Computed values

formula	symmetry	system	method	remark	total magnetization of the cell [Bohr magnetons]	maximum site-projected spin moment [Bohr magnetons]
AcCuO6Te	P312	neutral missing O atom (V_O), 27 atoms per supercell	r2SCAN	doubtful: two programs disagree under PBEsol	4	1.035
brownmillerite-type dicalcium aluminate	-	substitutional Zr impurity at the Ca site (Zr_Ca), sublattice concentration 1/8	r2SCAN+D3(BJ)-ATM	-	2	0.706
Ba3GeO5	P-43m	Al substituting for Ge, 1 in 4	r2SCAN	-	1	0.244
MnNa2Se4Si	P-4	neutral missing Mn atom (V_Mn) (site 2 of 2), 32 atoms per supercell	LDA	-	5	4.661
B4PAsSb2	I-42m	neutral B vacancy, 32-atom cell	HSE06	doubtful	0.250	0.049
lithium metasilicate	Cmc21	neutral Li antisite on the Si site (Li_Si), 36 atoms per supercell	PBEsol	-	3	0.804
ordered Sr0.75Ca0.25F2	I4/mmm	substitutional Bi impurity at the Ca site (Bi_Ca), sublattice concentration 1/4	B3PW91	-	1	0.459
YSc7N8	P4/mmm	C substituting for N (site 3 of 5), 6.25% C	r2SCAN	doubtful	0.180	0.076
ordered GaAs0.625Sb0.375	Pmm2	neutral As antisite on the Ga site (As_Ga) (site 1 of 6), 32 atoms per supercell	PBEsol	doubtful	0.199	0.024
TeO3	R-3c	P substituting for O, 1 in 24	PBEsol	-	0.926	0.078
CaO6PbTi2	Amm2	neutral Ti self-interstitial (Ti_i), 40 atoms per supercell	OFR2	doubtful	0.299	0.604
MgO8Sn3Zn4	Pm	substitutional N impurity at the O site (N_O) (site 8 of 8), sublattice concentration 1/16	r2SCAN	-	1	0.121